First-principles data

[HSEsol] scheelite-type CaZnF₄: calculated band gap = 7.70 eV
[HSE06] CaAl2Si2-type BaMg₂As₂ in #164: calculated band gap = 1.67 eV
[HSE06] Sr₃Ga₂N₄ in #15: calculated band gap = 2.74 eV
[r²SCAN+rVV10] Cs3AuGe4 in Pmmn: calculated band gap = 1.05 eV
[G0W0 with spin-orbit coupling] Na2ZnV2O7 in P-421m: calculated band gap = 6.02 eV
[HSE06] Cs₂HgTe in #225: calculated band gap = 2.44 eV
[HSE06] Y₂ZnO₄ in #227: calculated band gap = 4.25 eV
[HSE06] Na₄AgCl₅ in #87: calculated band gap = 4.33 eV
[B3LYP] Ba7VW8O32 in P1: calculated band gap = 3.57 eV
[HSE06] MgHg2Cd2Te5 in I-4m2: calculated band gap = 1.05 eV
[HSE06] K₂U₂O₇ in #14: calculated band gap = 3.69 eV
[G0W0 with spin-orbit coupling] Mg₂HgSe₃ in #36: calculated band gap = 2.76 eV
[DD-r²SCANH with spin-orbit coupling] CdZn₂Te₃ in #9: calculated band gap = 1.92 eV
[r²SCAN] Zr₃Ni₄Ge₄ in #71: calculated band gap = 0.00 eV
[DD-r²SCANH with spin-orbit coupling] BaGa2O3S in Imm2: calculated band gap = 5.49 eV
[HSE06] AgCuHgGeS₄ in #82: calculated band gap = 1.32 eV